Calculated properties

* BaAgTeF (space group P4/nmm, no. 129): r2SCAN magnetic moment per atom 0.00 μB per atom
* rubidium lithium vanadium sulfide (Rb2LiVS4) (space group Fddd, no. 70): r2SCAN+rVV10 magnetic moment per atom 0.00 μB per atom
* HfGeO4 (space group I4_1/amd, no. 141): r2SCAN magnetic moment per atom 0.00 μB per atom
* ZrIrZn intermetallic (space group Cmcm, no. 63): r2SCAN magnetic moment per atom 0.00 μB per atom
* Sr2GeSe4 (space group Ama2, no. 40): r2SCAN magnetic moment per atom 0.00 μB per atom
* copper titanium selenide (CuTi4Se8) (space group P-3m1, no. 164): PBEsol magnetic moment per atom 0.00 μB per atom
* YTe2 (space group Immm): r2SCAN+rVV10 magnetic moment per atom 0.00 μB per atom
* Al2SiS (space group I-42d, no. 122): r2SCAN magnetic moment per atom 0.00 μB per atom
* iron selenide (FeSe2) (space group Pbca, no. 61): r2SCAN magnetic moment per atom 0.00 μB per atom
* potassium nickel hydride (KNiH3) (space group P6_3/mmc, no. 194): r2SCAN magnetic moment per atom 0.00 μB per atom
* rutile TiO2 (space group P42/mnm): r2SCAN magnetic moment per atom 0.00 μB per atom
* titanium tantalum nitride (Ti5TaN6) (space group P6_3/mmc, no. 194): r2SCAN magnetic moment per atom 0.00 μB per atom
* Cr2Ir intermetallic (space group Fd-3m, no. 227): r2SCAN magnetic moment per atom 0.00 μB per atom
* marcasite FeS2: r2SCAN magnetic moment per atom 0.00 μB per atom
* terbium iridium germanide (TbIrGe) (space group Pnma, no. 62): r2SCAN (remark: 4f moments left out) magnetic moment per atom 0.00 μB per atom
* TaRu3 intermetallic (space group Pm-3m, no. 221): r2SCAN magnetic moment per atom 0.00 μB per atom